Formula; Symmetry; Case; Method; Isotropic ¹⁷O hyperfine constant A_iso [MHz]; A_dip(¹⁷O) (A∥ = A_iso + 2A_dip) [MHz]; eQV_zz/h at the ¹⁷O nucleus [MHz]; Spin density integrated over the atom's Voronoi cell [electrons]
ordered Hf0.5Zr0.5O2; Pc; Ta–O defect pair (Ta_Hf–O_i), polar orthorhombic phase, Hf and Zr in alternate (001) planes, charge -2, spin 1/2, about C1 symmetry, nucleus: O with 2 Zr at 2.01 to 2.17 Å and 1 Ta at 2.10 Å, 2.1 Å from the atom with the most spin; DD-PBE0 on HSE06 geometries; 1.13; -4.52; 2.48; 0.043